r2SCAN+rVV10 gives GaGeSe (R3̄m) a density of 5.09 g/cm³, an energy above competing phases of 8 meV/atom and a cohesive energy of 3.71 eV/atom.
GGA-PBE gives Mo₄CrB₁₄ (R3̄m) a density of 6.12 g/cm³, an energy above competing phases of 58 meV/atom, a cohesive energy of 6.46 eV/atom and a states at Fermi level of 0.34 per eV per atom.
r2SCAN+rVV10 predicts that MgZnB₂O₅ (P1̄) has a density of 3.74 g/cm³, an energy above competing phases of 24 meV/atom and a cohesive energy of 5.92 eV/atom.
r2SCAN+rVV10 gives CaY2Te4 (C2/m) a density of 5.02 g/cm³, an energy above competing phases of 3 meV/atom and a cohesive energy of 4.74 eV/atom.
r2SCAN+U gives Cs₂Co₂O₅ (C2/m) a density of 5.00 g/cm³.
r2SCAN+U gives Cs₂TlFeF₆ (Fm3̄m) a density of 5.41 g/cm³ and an energy above competing phases of -18 meV/atom.
r²SCAN gives Rh₂O₃ (C2/m) a density of 7.16 g/cm³, an energy above competing phases of 156 meV/atom and a cohesive energy of 4.62 eV/atom. In the lab, Rh2O3 (phase not stated) shows a density of 8.2 g/cm³ (hexagonal).
r2SCAN+rVV10 gives KCuZrTe₃ (Cmcm) a density of 5.53 g/cm³, an energy above competing phases of -42 meV/atom, a cohesive energy of 4.04 eV/atom and a states at Fermi level of 0.05 per eV per atom.